Calculated properties

ωB97M-V/C-PCM//B3LYP-D4 run on aqueous-phase Si-H cleavage reaction between H3PO4 and the SiH(SiH3)2-H cluster representing silicon, 3 additional explicit water molecules, 1 M etchant, direct pathway without adduct formation (remark: this method missed its lab check) finished: Gibbs energy barrier at 25 °C (largest rise from the reactants or any minimum reached first) = 123.8 kJ/mol, log10 of the Eyring rate per bond in s⁻¹ (25 °C, 1 mol/L of etchant) = -8.9
DLPNO-CCSD(T)/CBS//B3LYP-D4 plus ωB97M-V/SMD solvation run on Si-N cleavage reaction in silicon nitride wet etching by aqueous HF2⁻ (model cluster SiF3-N(SiH3)2), 3 extra explicit H2O, [etchant] = 1 M, associative alternative to the lowest pathway found (remark: this method missed its lab check; rough, as a constrained structure stands in for a saddle; ωB97M-V's Si-N barriers are far below those from measured etch rates) finished: Gibbs energy barrier at 25 °C (largest rise from the reactants or any minimum reached first) = 43.5 kJ/mol
ωB97M-V/C-PCM//B3LYP-D4 run on combined attack by HF(aq) and H3O⁺(aq) on the SiON model cluster Si(NH2)(OH)2-OSiH3 with rupture of the Si–O bond, 3 more waters included explicitly, 1 mol dm⁻³ etchant with its components already associated, proceeds associatively (remark: this method missed its lab check; probably overstates the barrier, as another protonated group would leave first) finished: Gibbs energy barrier at 25 °C (largest rise from the reactants or any minimum reached first) = 31.5 kJ/mol, log10 of the Eyring rate per bond in s⁻¹ (25 °C, 1 mol/L of preassociated etchant) = 7.3
PBE0-D3(BJ)/SMD//B3LYP-D4 run on the aqueous cleavage of the Ge-F bond of Ge(OH)3-F by acid hydrolysis with H3O⁺, 3 further explicit waters, etchant at 1 mol/L, an alternative to the lowest path found, associative path (remark: this method missed its lab check; probably too high, as the hydronium must stay beside the bond) finished: Gibbs energy barrier at 25 °C (largest rise from the reactants or any minimum reached first) = 69.5 kJ/mol
r²SCAN-D4/SMD//B3LYP-D4 run on V-O bond breaking by acid hydrolysis (H3O⁺, aqueous) in the VO(OH)2-OVO(OH)2 cluster model of V2O5, microsolvated by 3 additional H2O, c(etchant) = 1 mol/L, bond hydrolysis (remark: this method missed its lab check; probably too high, as the hydronium must stay beside the bond; the metal has fewer neighbors than in many solids, so may react far more easily than its film; the metal may hold too few waters; ωB97M-V's barriers on metals are below measured ones; forms with a further bridge, which can be much lower, were left out) finished: Gibbs energy barrier at 25 °C (largest rise from the reactants or any minimum reached first) = 73.4 kJ/mol, log10 of the Eyring rate per bond in s⁻¹ (25 °C, 1 mol/L of etchant) = -0.1
r²SCAN-D4/SMD//B3LYP-D4 run on rupture of the silicon–carbon bond of the low-k organosilicate model compound Si(OH)2F-CH3 by HF in an aqueous medium, 3 extra explicit H2O, [etchant] = 1 M, associative alternative to the lowest pathway found (remark: this method missed its lab check) finished: Gibbs energy barrier at 25 °C (largest rise from the reactants or any minimum reached first) = 135.3 kJ/mol
LC-ωPBE-D3(BJ)/SMD//B3LYP-D4 run on aqueous cleavage of the Si-O bond of Si(OH)3-OH by F⁻ with NH4⁺, 3 more waters included explicitly, 1 mol dm⁻³ etchant with its components already associated, proceeds associatively (remark: this method missed its lab check) finished: Gibbs energy barrier at 25 °C (largest rise from the reactants or any minimum reached first) = 63.2 kJ/mol, log10 of the Eyring rate per bond in s⁻¹ (25 °C, 1 mol/L of preassociated etchant) = 1.7
LC-ωPBE-D3(BJ)/SMD//B3LYP-D4 run on the aqueous oxidation of the Si-Si bond of Si(OH)3-SiH3 (a cluster model of silicon) by Br2, 3 further explicit waters, etchant at 1 mol/L, one-step oxidation (remark: this method missed its lab check) finished: Gibbs energy barrier at 25 °C (largest rise from the reactants or any minimum reached first) = 94.7 kJ/mol, log10 of the Eyring rate per bond in s⁻¹ (25 °C, 1 mol/L of etchant) = -3.8
LC-ωPBE-D3(BJ)/SMD//B3LYP-D4 run on the aqueous cleavage of the Si-O bond of Si(OH)F2-OSiH3 (a cluster model of SiO2) by HCl, 3 further explicit waters, etchant at 1 mol/L, its parts already together, an alternative to the lowest path found, associative path (remark: this method missed its lab check) finished: Gibbs energy barrier at 25 °C (largest rise from the reactants or any minimum reached first) = 84.7 kJ/mol
LC-ωPBE-D3(BJ)/SMD//B3LYP-D4 run on wet-etch step in which aqueous NH2O⁻ breaks the Si-Ge bond of the SiGe cluster model SiH2(GeH3)-GeH3, 3 additional explicit water molecules, 1 M etchant, associative mechanism (remark: this method missed its lab check; ωB97M-V's barriers for Ge and SiGe are far above those from measured etch rates) finished: Gibbs energy barrier at 25 °C (largest rise from the reactants or any minimum reached first) = 76.4 kJ/mol, log10 of the Eyring rate per bond in s⁻¹ (25 °C, 1 mol/L of etchant) = -0.6
LC-ωPBE-D3(BJ)/SMD//B3LYP-D4 run on aqueous Al-N scission with HBr as the etching species (Al(OH)2(H2O)-NHAl(OH)2(H2O) cluster for AlN), 3 extra explicit H2O, [preassociated etchant] = 1 M, direct route, no adduct (remark: this method missed its lab check; the metal has fewer neighbors than in many solids, so may react far more easily than its film; the metal may hold too few waters; ωB97M-V's barriers on metals are below measured ones; forms with a further bridge, which can be much lower, were left out) finished: Gibbs energy barrier at 25 °C (largest rise from the reactants or any minimum reached first) = 68.3 kJ/mol, log10 of the Eyring rate per bond in s⁻¹ (25 °C, 1 mol/L of preassociated etchant) = 0.8
ωB97M-V/SMD//B3LYP-D4 run on the aqueous cleavage of the Y-O bond of Y(OH)2(H2O)-OSi(OH)3 (a cluster model of a silicate of Y) by water, 3 further explicit waters, in pure water, hydrolysis (remark: this method missed its lab check; the metal has fewer neighbors than in many solids, so may react far more easily than its film; the metal may hold too few waters; ωB97M-V's barriers on metals are below measured ones; forms with a further bridge, which can be much lower, were left out) finished: Gibbs energy barrier at 25 °C (largest rise from the reactants or any minimum reached first) = 48.5 kJ/mol, log10 of the Eyring rate per bond in s⁻¹ (25 °C, in pure water) = 4.3
ωB97M-V/C-PCM//B3LYP-D4 run on wet-etch step in which aqueous OH⁻ breaks the Si-N bond of the SiCN cluster model Si(OH)3-NHSi(CH3)3, 3 extra explicit H2O, [etchant] = 1 M, associative alternative to the lowest pathway found (remark: this method missed its lab check; ωB97M-V's Si-N barriers are far below those from measured etch rates) finished: Gibbs energy barrier at 25 °C (largest rise from the reactants or any minimum reached first) = 60.7 kJ/mol
ωB97M-V/SMD//B3LYP-D4 run on Si-O scission by HF(aq) + H3O⁺(aq) in Si(OH)3-OTi(OH)3 (Ti silicate cluster), 3 more waters included explicitly, 1 mol dm⁻³ etchant with its components already associated, proceeds associatively (remark: this method missed its lab check; the metal has fewer neighbors than in many solids, so may react far more easily than its film; the metal may hold too few waters; forms with a further bridge, which can be much lower, were left out) finished: Gibbs energy barrier at 25 °C (largest rise from the reactants or any minimum reached first) = 43.0 kJ/mol, log10 of the Eyring rate per bond in s⁻¹ (25 °C, 1 mol/L of preassociated etchant) = 5.3
PBE0-D3(BJ)/SMD//B3LYP-D4 run on aqueous-phase Si–O bond cleavage by H2O, aided by H3PO4, in the SiO_xN_y model cluster Si(NH2)3-OSiH3, 3 extra explicit H2O, [etchant] = 1 M, associative alternative to the lowest pathway found (remark: this method missed its lab check) finished: Gibbs energy barrier at 25 °C (largest rise from the reactants or any minimum reached first) = 97.7 kJ/mol
PBE0-D3(BJ)/SMD//B3LYP-D4 run on silicon nitride wet-etch step in which aqueous HF with acetic acid breaks the Si-N bond of the model cluster Si(OH)3-N(SiH3)2, 3 additional explicit water molecules, 1 M preassociated etchant, alternative associative pathway, not the lowest path found (remark: this method missed its lab check; ωB97M-V's Si-N barriers are far below those from measured etch rates) finished: Gibbs energy barrier at 25 °C (largest rise from the reactants or any minimum reached first) = 67.8 kJ/mol
ωB97M-V/C-PCM//B3LYP-D4 run on aqueous cleavage of the Sn-O bond of Sn(OH)3-OZn(OH)(H2O)2 (a cluster model of an oxide of In, Ga, Zn or Sn, such as IGZO or ITO) by F⁻, 3 additional explicit H₂O, etchant at 1 mol L⁻¹, path starting with binding of the new group at the metal center (remark: this method missed its lab check; the metal has fewer neighbors than in many solids, so may react far more easily than its film; the metal may hold too few waters; ωB97M-V's barriers on metals are below measured ones; forms with a further bridge, which can be much lower, were left out) finished: Gibbs energy barrier at 25 °C (largest rise from the reactants or any minimum reached first) = 51.6 kJ/mol, log10 of the Eyring rate per bond in s⁻¹ (25 °C, 1 mol/L of etchant) = 3.8
LC-ωPBE-D3(BJ)/SMD//B3LYP-D4 run on the aqueous cleavage of the Si-O bond of Si(C3H7)(OH)2-OSiH3 (a cluster model of a low-k film or a silane's monolayer) by water, 3 further explicit waters, in pure water, associative path (remark: this method missed its lab check) finished: Gibbs energy barrier at 25 °C (largest rise from the reactants or any minimum reached first) = 112.4 kJ/mol, log10 of the Eyring rate per bond in s⁻¹ (25 °C, in pure water) = -6.9
LC-ωPBE-D3(BJ)/SMD//B3LYP-D4 run on aqueous cleavage of the Sn-O bond of Sn(OH)3-OIn(OH)2(H2O) (a cluster model of an oxide of In, Ga, Zn or Sn, such as IGZO or ITO) by OH⁻, microsolvated by 3 additional H2O, c(etchant) = 1 mol/L, bond hydrolysis (remark: this method missed its lab check; the metal has fewer neighbors than in many solids, so may react far more easily than its film; the metal may hold too few waters; ωB97M-V's barriers on metals are below measured ones; forms with a further bridge, which can be much lower, were left out) finished: Gibbs energy barrier at 25 °C (largest rise from the reactants or any minimum reached first) = 39.7 kJ/mol, log10 of the Eyring rate per bond in s⁻¹ (25 °C, 1 mol/L of etchant) = 5.8
ωB97M-V/SMD//B3LYP-D4 run on aqueous cleavage of the In-O bond of In(OH)2(H2O)-OSn(OH)3 (a cluster model of an oxide of In, Ga, Zn or Sn, such as IGZO or ITO) by H2O2 (keeping its O-O bond), 3 additional explicit H₂O, etchant at 1 mol L⁻¹, path starting with binding of the new group at the metal center (remark: this method missed its lab check; the metal has fewer neighbors than in many solids, so may react far more easily than its film; the metal may hold too few waters; ωB97M-V's barriers on metals are below measured ones; forms with a further bridge, which can be much lower, were left out) finished: Gibbs energy barrier at 25 °C (largest rise from the reactants or any minimum reached first) = 41.6 kJ/mol, log10 of the Eyring rate per bond in s⁻¹ (25 °C, 1 mol/L of etchant) = 5.5
LC-ωPBE-D3(BJ)/SMD//B3LYP-D4 run on aqueous-phase Si-H cleavage reaction between HF and the Si(SiH3)2(OH)-H cluster representing silicon, 3 additional explicit water molecules, 1 M etchant, associative mechanism (remark: this method missed its lab check) finished: Gibbs energy barrier at 25 °C (largest rise from the reactants or any minimum reached first) = 68.5 kJ/mol, log10 of the Eyring rate per bond in s⁻¹ (25 °C, 1 mol/L of etchant) = 0.8
PBE0-D3(BJ)/SMD//B3LYP-D4 run on oxidative attack by aqueous H2O2 on the Ge–H bond of the Ge model cluster GeH2(GeH3)-H, single-step oxidation in 1 M etchant, 3 extra water molecules treated explicitly (remark: this method missed its lab check; B3LYP-D4 and ωB97M-V disagree, so the saddle may be misplaced; ωB97M-V's barriers for Ge and SiGe are far above those from measured etch rates) finished: Gibbs energy barrier at 25 °C (largest rise from the reactants or any minimum reached first) = 131.0 kJ/mol, log10 of the Eyring rate per bond in s⁻¹ (25 °C, 1 mol/L of etchant) = -10.2
ωB97M-V/SMD//B3LYP-D4 run on breaking of the Si-O bond in a cluster model of SiO2, Si(OSiH3)3-OSiH3, on reaction with F⁻ in the aqueous phase, 3 additional explicit water molecules, 1 M etchant, associative mechanism (remark: this method missed its lab check) finished: Gibbs energy barrier at 25 °C (largest rise from the reactants or any minimum reached first) = 79.2 kJ/mol, log10 of the Eyring rate per bond in s⁻¹ (25 °C, 1 mol/L of etchant) = -1.1, log10 of the second-order Eyring rate constant per bond in L mol⁻¹ s⁻¹ (25 °C, dilute limit) = -1.1
ωB97M-V/SMD//B3LYP-D4 run on Si-N cleavage reaction in silicon nitride wet etching by aqueous OH⁻ (model cluster SiH(OH)2-NHSiH3), 3 additional explicit water molecules, 1 M etchant, associative mechanism (remark: this method missed its lab check; ωB97M-V's Si-N barriers are far below those from measured etch rates) finished: Gibbs energy barrier at 25 °C (largest rise from the reactants or any minimum reached first) = 48.0 kJ/mol, log10 of the Eyring rate per bond in s⁻¹ (25 °C, 1 mol/L of etchant) = 4.4, log10 of the second-order Eyring rate constant per bond in L mol⁻¹ s⁻¹ (25 °C, dilute limit) = 5.3
r²SCAN-D4/SMD//B3LYP-D4 run on Si-N cleavage reaction in silicon nitride wet etching by aqueous HF2⁻ (model cluster Si(NH2)2F-NHSiH3), 6 additional explicit water molecules, 1 M etchant, associative mechanism (remark: this method missed its lab check; probably overstates the barrier, as another protonated group would leave first; ωB97M-V's Si-N barriers are far below those from measured etch rates) finished: Gibbs energy barrier at 25 °C (largest rise from the reactants or any minimum reached first) = 47.9 kJ/mol, log10 of the Eyring rate per bond in s⁻¹ (25 °C, 1 mol/L of etchant) = 4.4
LC-ωPBE-D3(BJ)/SMD//B3LYP-D4 run on Al(OH)2(H2O)–OAl(OH)2(H2O) + H2O (aqueous Al–O cleavage, Al2O3 cluster model), hydrolysis in pure water, 3 additional explicit water molecules (remark: this method missed its lab check; the metal has fewer neighbors than in many solids, so may react far more easily than its film; the metal may hold too few waters; ωB97M-V's barriers on metals are below measured ones; forms with a further bridge, which can be much lower, were left out) finished: Gibbs energy barrier at 25 °C (largest rise from the reactants or any minimum reached first) = 34.9 kJ/mol, log10 of the Eyring rate per bond in s⁻¹ (25 °C, in pure water) = 6.7
LC-ωPBE-D3(BJ)/SMD//B3LYP-D4 run on cleavage of the Si–O bond in Si(CH3)3-OH, a molecular model of low-k organosilicate glass, by the HF2⁻ ion in water, 3 additional explicit water molecules, 1 M etchant, direct pathway without adduct formation (remark: this method missed its lab check) finished: Gibbs energy barrier at 25 °C (largest rise from the reactants or any minimum reached first) = 82.4 kJ/mol, log10 of the Eyring rate per bond in s⁻¹ (25 °C, 1 mol/L of etchant) = -1.6
ωB97M-V/C-PCM//B3LYP-D4 run on aqueous cleavage of the Ga-O bond of Ga(OH)2(H2O)-OZn(OH)(H2O)2 (a cluster model of an oxide of In, Ga, Zn or Sn, such as IGZO or ITO) by H2O2 (keeping its O-O bond), 3 additional explicit H₂O, etchant at 1 mol L⁻¹, path starting with binding of the new group at the metal center (remark: this method missed its lab check; the metal has fewer neighbors than in many solids, so may react far more easily than its film; the metal may hold too few waters; ωB97M-V's barriers on metals are below measured ones; forms with a further bridge, which can be much lower, were left out) finished: Gibbs energy barrier at 25 °C (largest rise from the reactants or any minimum reached first) = 46.9 kJ/mol, log10 of the Eyring rate per bond in s⁻¹ (25 °C, 1 mol/L of etchant) = 4.6
ωB97M-V/C-PCM//B3LYP-D4 run on HF pathway for Si–O cleavage of the SiO_xN_y model cluster SiF3-OSi(NH2)3 in water, 3 additional explicit water molecules, 1 M etchant, associative mechanism (remark: this method missed its lab check) finished: Gibbs energy barrier at 25 °C (largest rise from the reactants or any minimum reached first, even off the path) = 39.1 kJ/mol, log10 of the Eyring rate per bond in s⁻¹ (25 °C, 1 mol/L of etchant) = 5.9
PBE0-D3(BJ)/SMD//B3LYP-D4 run on aqueous cleavage of the Si-O bond of Si(OSi(OH)3)(OH)2-OSi(OH)3 (a cluster model of SiO2) by HF with H3O⁺, 3 more waters included explicitly, 1 mol dm⁻³ etchant with its components already associated, proceeds associatively (remark: this method missed its lab check) finished: Gibbs energy barrier at 25 °C (largest rise from the reactants or any minimum reached first) = 54.0 kJ/mol, log10 of the Eyring rate per bond in s⁻¹ (25 °C, 1 mol/L of preassociated etchant) = 3.3
LC-ωPBE-D3(BJ)/SMD//B3LYP-D4 run on Si-N hydrolysis in Si(OH)3-NHSiH3 (SiN cluster model, aqueous, ethylenediamine-assisted), 3 extra explicit H2O, [etchant] = 1 M, associative alternative to the lowest pathway found (remark: this method missed its lab check; ωB97M-V's Si-N barriers are far below those from measured etch rates) finished: Gibbs energy barrier at 25 °C (largest rise from the reactants or any minimum reached first) = 68.9 kJ/mol
ωB97M-V/C-PCM//B3LYP-D4 run on the aqueous oxidation of the Si-Si bond of SiHF2-SiH3 (a cluster model of silicon) by HO2⁻, 3 further explicit waters, etchant at 1 mol/L, an alternative to the lowest path found, multistep oxidation (remark: this method missed its lab check; rough, as a constrained structure stands in for a saddle) finished: Gibbs energy barrier at 25 °C (largest rise from the reactants or any minimum reached first) = 77.7 kJ/mol